DFT results

crystal & case & functional & remark & thermochemical threshold at 0 K [eV] \\
\hline
gas-phase electron-impact dissociative ionization e + Ru(CO)$_{3}$(N$_{2}$) → Ru(CO)$_{2}$(N$_{2}$)⁺ + CO + 2e & - & r2SCAN-D4//ωB97X-D3(BJ) & not checked against measurements & 9.40 \\
gas-phase dissociative electron attachment e⁻ + HfCl(OMe) → HfCl + OCH3⁻ & - & PBE0-D3(BJ)//ωB97X-D3(BJ) & not checked against measurements; the spin-orbit correction may lower a closed shell slightly too much & 3.78 \\
dissociative electron ionisation of an isolated SbH$_{2}$(NH$_{2}$) molecule giving neutral SbH(NH$_{2}$), H⁺ and 2 outgoing electrons & - & CCSD(T)//ωB97X-D3(BJ) & not checked against measurements & 16.30 \\
the gas-phase dissociative ionization e⁻ + AlCl3(PH3) → AlCl2(PH3) + Cl⁺ + 2 e⁻ & - & CCSD(T)//ωB97X-D3(BJ) & not checked against measurements & 18.11 \\
the gas-phase dissociative ionization e⁻ + Te(SiMe3) → Te⁺ + SiMe3 + 2 e⁻ & - & ωB97M-V//ωB97X-D3(BJ) & not checked against measurements & 11.96 \\
the gas-phase dissociative ionization e⁻ + AlCl(NH2) → AlCl⁺ + NH2 + 2 e⁻ & - & r2SCAN-D4//ωB97X-D3(BJ) & not checked against measurements & 11.62 \\
gas-phase ion-pair formation e⁻ + FeCp(SiH3)(CO) → Fe(SiH3)(CO)⁺ + Cp⁻ + e⁻ & - & ωB97M-V//ωB97X-D3(BJ) & not checked against measurements; a ground state's spin is unsure; spin-contaminated & 8.92 \\
TaCl$_{2}$(OH)⁺ + Cl + 2e⁻ channel in electron ionization of gaseous TaCl$_{3}$(OH) & - & B2GP-PLYP-D3(BJ)//ωB97X-D3(BJ) & not checked against measurements & 11.40 \\
dissociative electron ionisation of an isolated SiClBrI$_{2}$ molecule giving neutral SiBrI$_{2}$, Cl⁺ and 2 outgoing electrons & - & PBE0-D3(BJ)//ωB97X-D3(BJ) & not checked against measurements & 17.22 \\
gas-phase dissociative electron attachment e⁻ + InH(OEt) → In(OEt) + H⁻ & - & B2GP-PLYP-D3(BJ)//ωB97X-D3(BJ) & not checked against measurements & 0.23 \\
fragmentation of gaseous HfCl$_{3}$(OCH$_{2}$CF$_{3}$) into HfCl$_{3}$ and OCH$_{2}$CF$_{3}$⁻ upon electron capture & - & PBE0-D3(BJ)//ωB97X-D3(BJ) & not checked against measurements & 2.86 \\
the gas-phase dissociative ionization e⁻ + AlCl3(py) → AlCl3⁺ + pyridine + 2 e⁻ & py: pyridine & B2GP-PLYP-D3(BJ)//ωB97X-D3(BJ) & not checked against measurements & 13.19 \\